The (21-31) surface of SrCu9Al4 [R3c] was studied in DFT-r2SCAN, where its surface energy equals 1.46 J m-2.
Within DFT-r2SCAN, the (21-30) surface of ZrNb6Al5 [P6/mmm, No. 191] is found to have a surface energy of 2.06 J m-2.
The (100) surface of K2Dy2Cu4Sc2S9 [C2/m] was studied in DFT-r2SCAN, where its surface energy equals 0.61 J m-2.
The (001) surface of Zn2NiO4 [P4122, No. 91] (no spin) was studied in DFT-r2SCAN (remark: may be polar), where its surface energy equals 1.44 J m-2.
Within DFT-r2SCAN, the (10-11) surface of La7AcZr6N14 [R-3, No. 148] is found to have a surface energy of 1.07 J m-2.
The (101) surface of Cr2RhO6 [P42/mnm, No. 136] was studied in DFT-r2SCAN, where its surface energy equals 1.16 J m-2.
Within DFT-r2SCAN, the (01-12) surface of Sc6Ti20WC26 [R-3m, No. 166] is found to have a surface energy of 1.63 J m-2.
The (0001) surface of NaSc2Al7C7 [P-6m2, No. 187] was studied in DFT-r2SCAN (remark: may be polar), where its surface energy equals 0.99 J m-2.
The (0001) surface of Ca4Fe14O25 [P321, No. 150] was studied in r2SCAN+U (remark: may be polar), where its surface energy equals 1.32 J m-2.
Within r2SCAN+U+rVV10, the (001) surface of Fe2O(NO3)4 [C2/c] is found to have a surface energy of 0.18 J m-2.
Within DFT-r2SCAN, the (210) surface of Pb2AlTaO6 [Fm-3m, No. 225] is found to have a surface energy of 1.02 J m-2.
The (1-10) surface of Ra2P2S6 [P-1, No. 2] was studied in r2SCAN+rVV10 (remark: perhaps lowered by a distortion), where its surface energy equals 0.36 J m-2.